First-principles data

formula & space group & case & functional & remark & result \\
\hline
triclinic Gd2W2O9 & P-1 & T = 600 K & DFT-r2SCAN & - & frequency at 50% cumulative lattice thermal conductivity for 100 nm grains 50 cm⁻¹; frequency at 90% cumulative lattice thermal conductivity for 100 nm grains 378 cm⁻¹ \\
rhombohedral Cu3VSeS3 & R3m & - & DFT-r2SCAN & - & powder SHG coefficient 6.10 pm/V; maximum second-order NLO coefficient d for co-polarized fundamental and SH waves 8.56 pm/V; Miller coefficient 0.027 pm/V \\
tetragonal AgAlGeO4 & I-4 & p-type transport & HSE06 with spin–orbit coupling & - & max. power factor/τ (T = 300 K) 23 ×10¹⁰ W/(m K² s); max. power factor/τ (T = 600 K) 29 ×10¹⁰ W/(m K² s); max. power factor/τ (T = 900 K) 26 ×10¹⁰ W/(m K² s) \\
tetragonal Bi2NiO6 & P42/mnm & - & r2SCAN+U & without LO-TO splitting & maximum zone-center phonon frequency (no LO-TO splitting) 665 cm⁻¹ \\